compound  space group  functional  bulk modulus K [GPa]
wolframite-type scandium tantalate  P2/c, monoclinic  DFT (r2SCAN)  190
SrAg3Si  P4/nmm, tetragonal  DFT (r2SCAN)  68
CoCu8  P-3m1, trigonal  DFT (r2SCAN)  167
Ni2Rh  I4/mmm, tetragonal  DFT (r2SCAN)  227
Ba8SrB6N12  Pm-3m, cubic  DFT (r2SCAN)  68
Mn2O(BO3)  P21/c, monoclinic  r2SCAN+U  139
CdSiS3  Pc  DFT (r2SCAN)  22
LiV2O5  Pmn21, orthorhombic  r2SCAN+U  62
Cu9Fe9S16  P-42m, tetragonal  DFT (r2SCAN)  79
ZnSn(BO3)2  R-3, rhombohedral  DFT (r2SCAN)  170
strontium arsenate  R-3m, rhombohedral  DFT (r2SCAN)  92
Hf2Ta2C3  R-3m, rhombohedral  DFT-PBEsol  257
ErNiSi  Pnma, orthorhombic  DFT (r2SCAN)  124
TiFe14Al  Cmmm, orthorhombic  DFT (r2SCAN)  160
Zn2Fe3CrO8  R-3m, rhombohedral  r2SCAN+U  188
ScIn7  Fm-3m, cubic  DFT (r2SCAN)  52
L12 PdCu3  Pm-3m  DFT (r2SCAN)  169
Al3Se  R-3m, rhombohedral  DFT (r2SCAN)  65
CaTi2O4  Cmcm  DFT (r2SCAN)  195
Ti5N2  C2/c, monoclinic  DFT (r2SCAN)  183
Pb2O3  P21/c  r2SCAN+rVV10  86
Na4Mg(SCN)6  P-31c  DFT (r2SCAN)  13
TiSnF6  Fm-3m, cubic  DFT (r2SCAN)  56
NiGaSn  F-43m, cubic  DFT (r2SCAN)  109